| Crystal | Space group | Method | Shear modulus (Hill average) [GPa] | Young's modulus (Hill average) [GPa] | Highest zone-centre vibration of the computed cell [cm⁻¹] | Poisson's ratio (Hill average) | Longitudinal speed of sound in a polycrystal [km/s] | Transverse speed of sound in a polycrystal [km/s] |
|---|---|---|---|---|---|---|---|---|
| Ga₂Ge₂O₇ | C2/c | SevenNet-l3i5 (machine-learned potential) | 48.17 | 122.9 | 866.4 | 0.276 | 5.715 | 3.179 |